First-principles data

| crystal | case | functional | result |
|---|---|---|---|
| second reaction intermediate of aqueous-phase cleavage of MoO2(OH)-OMoO2OH, a MoO3 cluster model, at the Mo-O bond by HF accompanied by H3O⁺ | 3 further explicit waters, etchant at 1 mol/L, its parts already together, a path on which the metal first binds the new group; at this point: with the bond whole and a new group other than water on the metal | B3LYP-D4/C-PCM | Mo(central)–O(leaving) bond length 2.035 Å; angle between the newly bound group and the leaving group at the reaction center 155 ° |
| third transition state of the Mo-O bond rupture mechanism in the wet etching of MoO3 by aqueous HF2⁻ (cluster model MoO2(OH)-OMoO2OH) | 3 further explicit waters, etchant at 1 mol/L, a path on which the metal first binds the new group; at this point: Mo-O breaks | B3LYP-D4/C-PCM | Mo(central)–O(leaving) bond length 3.044 Å |